First-principles data

DD-r2SCAN predicts that a complex of a Hf substitutional on Si and a N substitutional on O in alpha-quartz SiO2 [P3221, #154] (in its lowest form at each charge) (remark: the supercell may bias an open shell's anisotropy; not checked against measurements) has a lowest principal value of the defect elastic dipole, q = +1, Fermi energy at the valence-band maximum (expansion positive) of -6.6 eV, a middle eigenvalue of the elastic dipole tensor, charge state +1, EF at the valence band maximum (positive for lattice expansion) of 2.2 eV and a maximum eigenvalue of the elastic dipole tensor Pij for q = +1 and EF = E_VBM (positive = expansive) of 14.0 eV.

r2SCAN predicts that a Zn-vacancy complex in fcc Ag (in the lowest form on its migration path) (remark: a rival form or path lies close; the same calculation in PBEsol missed its lab check) has an algebraically smallest eigenvalue of Pij, the elastic dipole tensor (positive if the crystal expands) of -6.0 eV, a middle principal value of the elastic dipole tensor Pij (positive = expands the crystal) of -5.6 eV and a maximum eigenvalue of the elastic dipole tensor Pij (positive = expansive) of -5.6 eV.

r2SCAN predicts that a complex of a C substitutional on Si and a Ti substitutional on Si in beta-Si3N4 (in its lowest form at each charge) (remark: the supercell may bias an open shell's anisotropy; not checked against measurements) has a lowest principal value of the defect elastic dipole, q = -1, Fermi energy at the valence-band maximum (expansion positive) of -3.0 eV, a middle eigenvalue of the elastic dipole tensor, charge state -1, EF at the valence band maximum (positive for lattice expansion) of -1.6 eV and a maximum eigenvalue of the elastic dipole tensor Pij for q = -1 and EF = E_VBM (positive = expansive) of 16.7 eV.

HSE06 predicts that a complex of a Ge substitutional on La and a Hf substitutional on La in hexagonal La2O3 (in its lowest form at each charge) (remark: not checked against measurements) has a lowest principal value of the defect elastic dipole, q = +2, Fermi energy at the valence-band maximum (expansion positive) of -17.6 eV, a middle eigenvalue of the elastic dipole tensor, charge state +2, EF at the valence band maximum (positive for lattice expansion) of -14.0 eV and a maximum eigenvalue of the elastic dipole tensor Pij for q = +2 and EF = E_VBM (positive = expansive) of 4.9 eV.

HSE06 gives Hf on Al's site next to a vacancy of O in theta-Al2O3 [C2/m] (in its lowest form at each charge) (remark: not checked against measurements) a lowest principal value of the defect elastic dipole, q = -1, Fermi energy at the valence-band maximum (expansion positive) of 4.9 eV, a middle eigenvalue of the elastic dipole tensor, charge state -1, EF at the valence band maximum (positive for lattice expansion) of 6.7 eV and a maximum eigenvalue of the elastic dipole tensor Pij for q = -1 and EF = E_VBM (positive = expansive) of 20.9 eV.

DD-r2SCAN gives Cd on Ga's site next to Fe on Ga's site in wurtzite GaN [P63mc] (in its lowest form at each charge) (remark: not checked against measurements) a lowest eigenvalue of the elastic dipole tensor in charge state 0 (positive for lattice expansion) of 7.3 eV, a P2 (q = 0), elastic dipole tensor eigenvalue with P1 ≤ P2 ≤ P3 (positive for expansion) of 12.8 eV and a P1 in the 0 charge state (elastic dipole principal values ordered P1 ≥ P2 ≥ P3, positive for dilatation of the crystal) of 13.0 eV.

r2SCAN gives a complex of a Te substitutional on As and an As-site vacancy in zincblende AlAs [F-43m, #216] (in its lowest form at each charge) (remark: the pair may not be bound; not checked against measurements) a lowest principal value of the defect elastic dipole, q = +2, Fermi energy at the valence-band maximum (expansion positive) of -3.2 eV, a middle eigenvalue of the elastic dipole tensor, charge state +2, EF at the valence band maximum (positive for lattice expansion) of 3.7 eV and a maximum eigenvalue of the elastic dipole tensor Pij for q = +2 and EF = E_VBM (positive = expansive) of 4.7 eV.

DD-r2SCAN predicts that a complex of a Ga substitutional on Si and H in an interstitial position in 4H-SiC [P63mc, #186] (in its lowest form at each charge) (remark: the pair may not be bound; not checked against measurements) has a lowest principal value of the defect elastic dipole, q = -2, Fermi energy at the valence-band maximum (expansion positive) of 6.5 eV, a middle eigenvalue of the elastic dipole tensor, charge state -2, EF at the valence band maximum (positive for lattice expansion) of 7.2 eV and a maximum eigenvalue of the elastic dipole tensor Pij for q = -2 and EF = E_VBM (positive = expansive) of 19.1 eV.

DD-r2SCAN gives a complex of a Ca substitutional on Ga and a Mg substitutional on Ga in β-Ga2O3 (in its lowest form at each charge) (remark: the pair may not be bound; not checked against measurements) a lowest principal value of the defect elastic dipole, q = -2, Fermi energy at the valence-band maximum (expansion positive) of 16.3 eV, a middle eigenvalue of the elastic dipole tensor, charge state -2, EF at the valence band maximum (positive for lattice expansion) of 19.4 eV and a maximum eigenvalue of the elastic dipole tensor Pij for q = -2 and EF = E_VBM (positive = expansive) of 24.6 eV.

DD-r2SCAN predicts that Cu on Zn's site next to interstitial Zn in wurtzite ZnO [P63mc] (in its lowest form at each charge) (remark: not checked against measurements) has a lowest principal value of the defect elastic dipole, q = +1, Fermi energy at the valence-band maximum (expansion positive) of 13.6 eV, a middle eigenvalue of the elastic dipole tensor, charge state +1, EF at the valence band maximum (positive for lattice expansion) of 14.0 eV and a maximum eigenvalue of the elastic dipole tensor Pij for q = +1 and EF = E_VBM (positive = expansive) of 18.0 eV.

HSE06 predicts that a complex of an Al substitutional on Zr and a C substitutional on O in monoclinic ZrO2 [P21/c, #14] (in its lowest form at each charge) (remark: the supercell may bias an open shell's anisotropy; not checked against measurements) has a lowest principal value of the defect elastic dipole, q = +2, Fermi energy at the valence-band maximum (expansion positive) of -2.6 eV, a middle eigenvalue of the elastic dipole tensor, charge state +2, EF at the valence band maximum (positive for lattice expansion) of 0.8 eV and a maximum eigenvalue of the elastic dipole tensor Pij for q = +2 and EF = E_VBM (positive = expansive) of 8.2 eV.

PBEsol gives an In-vacancy complex in bcc Nb (in the lowest form on its migration path) (remark: a rival form or path lies close; this method missed its lab check) an algebraically smallest eigenvalue of Pij, the elastic dipole tensor (positive if the crystal expands) of -7.9 eV, a middle principal value of the elastic dipole tensor Pij (positive = expands the crystal) of -4.6 eV and a maximum eigenvalue of the elastic dipole tensor Pij (positive = expansive) of -4.6 eV.

PBEsol predicts that a complex of a Be substitutional on Y and an Y-site vacancy in C-type Y2O3 (in the lowest form on its migration path) (remark: the pair may not be bound; a rival form or path lies close; not checked against measurements) has a lowest principal value of the defect elastic dipole, q = -4, Fermi energy at the valence-band maximum (expansion positive) of -0.9 eV, a middle eigenvalue of the elastic dipole tensor, charge state -4, EF at the valence band maximum (positive for lattice expansion) of 4.5 eV and a maximum eigenvalue of the elastic dipole tensor Pij for q = -4 and EF = E_VBM (positive = expansive) of 21.6 eV.

HSE06 gives a complex of S at a substitutional site and Sn at a substitutional site in diamond cubic Si (in its lowest form at each charge) a lowest eigenvalue of the elastic dipole tensor in charge state 0 (positive for lattice expansion) of 3.4 eV, a P2 (q = 0), elastic dipole tensor eigenvalue with P1 ≤ P2 ≤ P3 (positive for expansion) of 7.0 eV and a P1 in the 0 charge state (elastic dipole principal values ordered P1 ≥ P2 ≥ P3, positive for dilatation of the crystal) of 7.0 eV.

HSE06 predicts that a complex of a La substitutional on Ca and a Ca-site vacancy in CaF2 [Fm-3m, #225] (in its lowest form at each charge) (remark: not checked against measurements) has a lowest principal value of the defect elastic dipole, q = -1, Fermi energy at the valence-band maximum (expansion positive) of 10.2 eV, a middle eigenvalue of the elastic dipole tensor, charge state -1, EF at the valence band maximum (positive for lattice expansion) of 11.0 eV and a maximum eigenvalue of the elastic dipole tensor Pij for q = -1 and EF = E_VBM (positive = expansive) of 12.1 eV.

HSE06 predicts that Ta in an interstitial position in zincblende GaAs [F-43m, #216] (in its lowest form at each charge) has a lowest principal value of the defect elastic dipole, q = +1, Fermi energy at the valence-band maximum (expansion positive) of 4.4 eV, a middle eigenvalue of the elastic dipole tensor, charge state +1, EF at the valence band maximum (positive for lattice expansion) of 7.1 eV and a maximum eigenvalue of the elastic dipole tensor Pij for q = +1 and EF = E_VBM (positive = expansive) of 7.1 eV.